First-principles data

MgScCo2Ni2 (Imm2) / GGA-PBEsol / ΔE_mix vs. F-43m MgScNi4 and F-43m MgScCo4 20.02 meV per atom / ν_VRH 0.285 / aggregate compressional wave velocity VP 6.167 km s⁻¹ / transverse elastic wave velocity in the polycrystal 3.384 km s⁻¹ / elastic Debye temperature θD 479.7 K
rhombohedral MgScCo3Ni (No. 160) / LDA (remark: doubtful: it includes the strain energy of another functional's geometry) / ΔE_mix vs. F-43m MgScNi4 and F-43m MgScCo4 1.596 meV per atom